Simulation summary

crystal & symmetry & case & method & remark & result & experiment \\
\hline
CuS & Cmcm & phosphorus substituting for sulfur (PS) (5-fold site), 5.56% P doping & DFT-PBE & - & electronic density of states near the Fermi level (within about 0.4 eV) 0.392 states/eV per atom & - \\
Fe$_{2}$NiSe$_{3}$ & P2$_{1}$/m & - & DFT (LDA) & - & electronic density of states near the Fermi level (within about 0.4 eV) 0.860 states/eV per atom; largest single-site spin moment (m$_{max}$) 0.002 μB & - \\
Pd$_{6}$GeSi$_{2}$ & P3 & - & SCAN & - & electronic density of states near the Fermi level (within about 0.4 eV) 0.213 states/eV per atom & - \\
HfTi$_{2}$N$_{3}$ & I4/mmm & - & DFT-PBE & - & electronic density of states near the Fermi level (within about 0.4 eV) 0.381 states/eV per atom & - \\
Ti$_{3}$Co$_{3}$Ge$_{2}$Si & P3 & neutral germanium vacancy (VGe) (next to 3 Co and 6 Ti), simulation box of 27 atoms & r2SCAN+rVV10 & - & electronic density of states near the Fermi level (within about 0.4 eV) 0.607 states/eV per atom & - \\
Ag$_{4}$CuAl$_{5}$ & P$\bar{6}$m2 & - & DFT (LDA) & - & electronic density of states near the Fermi level (within about 0.4 eV) 0.269 states/eV per atom & - \\
TaSi$_{3}$C$_{2}$Ge$_{2}$ & Pm & - & DFT-r2SCAN & - & electronic density of states near the Fermi level (within about 0.4 eV) 0.191 states/eV per atom & - \\
LuN & I4/mmm & hafnium substituting for lutetium (HfLu), 6.25% Hf-doped, under -0.8% (001) epitaxial strain & WC & - & electronic density of states near the Fermi level (within about 0.4 eV) 0.064 states/eV per atom & - \\
WMo$_{2}$ & P$\bar{3}$m1 & zirconium substituting for tungsten (ZrW), 11.1% Zr doping & DFT-r2SCAN & - & electronic density of states near the Fermi level (within about 0.4 eV) 0.526 states/eV per atom & - \\
Ta$_{2}$V$_{2}$CN$_{3}$ & Fmm2 & - & DFT-PBE & doubtful & electronic density of states near the Fermi level (within about 0.4 eV) 0.418 states/eV per atom & - \\
θ-TaN & P$\bar{6}$m2 & - & r2SCAN+SOC & - & electronic density of states near the Fermi level (within about 0.4 eV) 0.033 states/eV per atom & - \\
SrGa$_{2}$Al$_{2}$ & Imm2 & neutral gallium vacancy (VGa) (5-fold site), simulation box of 25 atoms & PBE+D3(BJ) & - & electronic density of states near the Fermi level (within about 0.4 eV) 0.318 states/eV per atom & - \\
NbMoSSe$_{3}$ & P3m1 & neutral sulfur vacancy (VS), simulation box of 24 atoms & PBE+D3(BJ) & doubtful: the average over energy may be far from the value at the Fermi level itself, and can even change the other way & electronic density of states near the Fermi level (within about 0.4 eV) 0.294 states/eV per atom & - \\
TaWMo2P4 & Amm2 & S substituting for P (next to 3 Mo, 1 Ta and 2 W), 8.33% S & DFT-PBEsol & - & electronic density of states near the Fermi level (within about 0.4 eV) 0.449 states/eV per atom & - \\
HfSi$_{5}$C$_{4}$Ge$_{2}$ & Pmm2 & nitrogen substituting for carbon (NC) (site 1 of 4), 12.5% N doping & DFT-PBE & doubtful: the cells may differ in a second way, such as a distortion that only some of them made, so their differences needn't come from the stated change & electronic density of states near the Fermi level (within about 0.4 eV) 0.225 states/eV per atom & - \\
fcc Sc & - & - & DFT-r2SCAN & - & electronic density of states near the Fermi level (within about 0.4 eV) 1.808 states/eV per atom; polycrystalline shear modulus in the Voigt-Reuss-Hill approximation 17.65 GPa; Hill-averaged Young's modulus 47.55 GPa; elastic modulus C$_{11}$ 61.78 GPa; elastic modulus C$_{12}$ 46.74 GPa; elastic modulus C$_{44}$ 30.88 GPa & Sc (P63/mmc): shear modulus = 29.4 GPa (298 K); Sc (α, P63/mmc): Young's modulus = 74.4 GPa (300 K) \\
Hf$_{3}$NbO$_{8}$ & I$\bar{4}$2m & neutral oxygen vacancy (VO) (4-fold site), simulation box of 24 atoms & DFT-PBEsol & doubtful & electronic density of states near the Fermi level (within about 0.4 eV) 0.326 states/eV per atom & - \\
ZrTa$_{5}$C$_{6}$ & C2/m & - & DFT-r2SCAN & - & electronic density of states near the Fermi level (within about 0.4 eV) 0.293 states/eV per atom & - \\
ordered Hf$_{0.75}$Ti$_{0.25}$N & Pm$\bar{3}$m & zirconium substituting for titanium (ZrTi), 1/4 substitution & DFT-PBE & - & electronic density of states near the Fermi level (within about 0.4 eV) 0.330 states/eV per atom & - \\
PdPtTe$_{2}$ & P$\bar{3}$m1 & - & DFT-PBE & - & electronic density of states near the Fermi level (within about 0.4 eV) 0.494 states/eV per atom & - \\
SnRuBa$_2$O$_6$ & Fm-3m & - & DFT (LDA) & doubtful & electronic density of states near the Fermi level (within about 0.4 eV) 0.407 states/eV per atom; spin polarization near E$_{F}$ -55.27 % & - \\
CuIn5Se8 & F-43m & - & DFT-r2SCAN & doubtful: the average over energy may be far from the value at the Fermi level itself, and can even change the other way & electronic density of states near the Fermi level (within about 0.4 eV) 0.277 states/eV per atom & - \\
Ag$_{2}$In$_{5}$ & C2/m & neutral carbon in an interstitial position (C$_\text{i}$), simulation box of 28 atoms & r2SCAN+SOC & - & electronic density of states near the Fermi level (within about 0.4 eV) 0.374 states/eV per atom & - \\
Pd & - & neutral vacancy (VPd), simulation box of 27 atoms & RPBE & doubtful & electronic density of states near the Fermi level (within about 0.4 eV) 1.591 states/eV per atom & - \\
Ti3CN2 & C2/m & neutral Ti vacancy (site 2 of 4), 36-atom cell & DFT-PBEsol & - & electronic density of states near the Fermi level (within about 0.4 eV) 0.286 states/eV per atom & - \\
HfZrTi$_{2}$Si$_{8}$ & C2 & - & DFT-PBE & - & electronic density of states near the Fermi level (within about 0.4 eV) 0.273 states/eV per atom & - \\
NbMoN$_{2}$ & Pmm2 & carbon substituting for nitrogen (CN) (next to 2 Mo and 4 Nb), 6.25% C doping & DFT-PBE & - & electronic density of states near the Fermi level (within about 0.4 eV) 0.354 states/eV per atom & - \\
ordered CdSe$_{0.75}$S$_{0.25}$ & Pm$\bar{3}$m & indium substituting for cadmium (InCd) (next to 6 Se), 25% In doping & DFT-PBE & - & electronic density of states near the Fermi level (within about 0.4 eV) 0.138 states/eV per atom & - \\
ordered In$_{0.5}$Ga$_{0.5}$Te & Pm & neutral tellurium-on-indium antisite (TeIn) (site 1 of 3), simulation box of 24 atoms & DFT-r2SCAN & doubtful & electronic density of states near the Fermi level (within about 0.4 eV) 0.398 states/eV per atom & - \\
ordered W$_{0.75}$Mo$_{0.25}$ & P2/m & neutral tungsten vacancy (VW) (site 2 of 2), simulation box of 32 atoms & DFT-PBE & - & electronic density of states near the Fermi level (within about 0.4 eV) 0.528 states/eV per atom & - \\
Na2Zn2AsSb & P4mm & - & MS2 & doubtful & electronic density of states near the Fermi level (within about 0.4 eV) 0.059 states/eV per atom & - \\
C15 ScCo$_{2}$ & - & - & DFT-PBE & - & electronic density of states near the Fermi level (within about 0.4 eV) 1.173 states/eV per atom; spin polarization near E$_{F}$ -49.86 %; largest single-site spin moment (m$_{max}$) 1.228 μB & - \\